First-principles data

According to DFT (PBEsol), a neutral oxygen vacancy in double perovskite Ba₂CdO₆Te (30-site supercell, all Δμ = 0 relative to the elemental phases) has a defect formation energy of 3.27 eV.
At the PET-OMat-S (machine-learned potential) level, AlFe₉Ga₂ [Immm] shows an average volume per atom of 11.8 Å³/atom.
At the GFN1-xTB (tight binding) level, Ge₄Si₉Sn [R3m] shows a density of states within about 0.4 eV of the Fermi energy of 0.120 states/eV per atom.
At the HSE06 hybrid DFT level, a neutral H vacancy in Li4HF3 [Pm-3m] (32-atom cell) shows a mean radial shift ⟨Δr⟩ of the defect's first neighbours (negative if inward) of 0.033 Å and a maximum change in position of a host atom of 0.033 Å.